Q: What does DFT (r2SCAN) give for orthorhombic BaPr$_{4}$Ni$_{5}$ [Cmcm]?
A: The density is 6.77 g cm⁻³, the energy above the lowest-energy combination of other phases is 49 meV/atom and the D(E$_{F}$) is 0.85 per eV per atom.

Task: estimate the DFT-PBE result for AcPdPbBi [P4/nmm].
Answer: density 10.48 g cm⁻³, energy above the lowest-energy combination of other phases 96 meV/atom, cohesive energy (E$_{coh}$) 3.81 eV atom⁻¹ and D(E$_{F}$) 0.48 per eV per atom

Q: What does DFT (r2SCAN) give for trigonal LaTh$_{3}$N$_{5}$ [P3m1]?
A: The density is 9.21 g cm⁻³, the energy above the lowest-energy combination of other phases is 31 meV/atom and the cohesive energy (E$_{coh}$) is 6.80 eV atom⁻¹.

Task: estimate the DFT-PBE result for tetragonal Ta$_{4}$N$_{5}$ [I4/m].
Answer: density 12.95 g cm⁻³, energy above the lowest-energy combination of other phases 27 meV/atom, cohesive energy (E$_{coh}$) 7.63 eV atom⁻¹ and D(E$_{F}$) 0.17 per eV per atom

Measurements on HfS2 (hexagonal, P-3m1) find a density of 6.03 g/cm³ (theoretical density).
Q: What does vdW-DF-cx give for HfS2 [P63mc]?
A: The density is 6.07 g cm⁻³.

Q: What does optB86b-vdW give for monoclinic Zr$_{3}$ICl$_{2}$ [C2/m]?
A: The density is 5.19 g cm⁻³, the energy above the lowest-energy combination of other phases is 10 meV/atom and the D(E$_{F}$) is 0.21 per eV per atom.

Task: estimate the r2SCAN+rVV10 result for MgSc2S4 [Fd-3m].
Answer: density 2.68 g cm⁻³, energy above the lowest-energy combination of other phases -6 meV/atom and cohesive energy (E$_{coh}$) 5.29 eV atom⁻¹

Experimentally, VCl3 (R-3) has a density of 2.82 g/cm³ (293 K, pyknometry) and a cohesive energy of 3.76 eV per atom (heats of formation).
Q: What does r2SCAN+rVV10 give for VCl3 [R-3]?
A: The density is 2.84 g cm⁻³, the energy above the lowest-energy combination of other phases is -56 meV/atom and the cohesive energy (E$_{coh}$) is 3.91 eV atom⁻¹.

When CdSO4 (orthorhombic, Pmn21) is measured, the density is 4.691 g/cm³.
Q: What does DFT (r2SCAN) give for CdSO4 [I41/amd]?
A: The density is 4.77 g cm⁻³, the energy above the lowest-energy combination of other phases is 39 meV/atom and the cohesive energy (E$_{coh}$) is 4.06 eV atom⁻¹.

Q: What does DFT (r2SCAN) give for hexagonal YScNi [P$\bar{6}$2m]?
A: The density is 5.03 g cm⁻³, the energy above the lowest-energy combination of other phases is 32 meV/atom, the cohesive energy (E$_{coh}$) is 4.54 eV atom⁻¹ and the D(E$_{F}$) is 1.03 per eV per atom.

Task: estimate the DFT (r2SCAN) result for rhombohedral NiCu$_{2}$Al$_{4}$ [R$\bar{3}$m].
Answer: density 5.08 g cm⁻³, energy above the lowest-energy combination of other phases 51 meV/atom, cohesive energy (E$_{coh}$) 4.17 eV atom⁻¹ and D(E$_{F}$) 0.27 per eV per atom

When NbN0.75 (alloy, tetragonal, I4/mmm) is measured, the density is 8.32 g/cm³ (300 K, 42.9 at.% N).
Task: estimate the DFT (r2SCAN) result for gamma-Nb$_{4}$N$_{3}$.
Answer: density 8.25 g cm⁻³, energy above the lowest-energy combination of other phases 80 meV/atom, cohesive energy (E$_{coh}$) 6.86 eV atom⁻¹ and D(E$_{F}$) 0.35 per eV per atom

Q: What does r2SCAN+D3 give for rhombohedral La$_{2}$BrClF$_{4}$ [R3m]?
A: The density is 5.00 g cm⁻³ and the energy above the lowest-energy combination of other phases is 0 meV/atom.

Task: estimate the DFT (r2SCAN) result for orthorhombic RhPtSb [Pnma].
Answer: density 13.46 g cm⁻³, cohesive energy (E$_{coh}$) 4.83 eV atom⁻¹ and D(E$_{F}$) 0.211 per eV per atom

Task: estimate the DFT (r2SCAN) result for orthorhombic ZrSb [Cmcm].
Answer: density 7.44 g cm⁻³, energy above the lowest-energy combination of other phases -47 meV/atom, cohesive energy (E$_{coh}$) 4.93 eV atom⁻¹ and D(E$_{F}$) 0.63 per eV per atom

Task: estimate the r2SCAN+rVV10 result for orthorhombic Th$_{2}$Al$_{2}$C$_{3}$ [Pnnm].
Answer: density 8.38 g cm⁻³, energy above the lowest-energy combination of other phases -45 meV/atom, cohesive energy (E$_{coh}$) 6.66 eV atom⁻¹ and D(E$_{F}$) 0.07 per eV per atom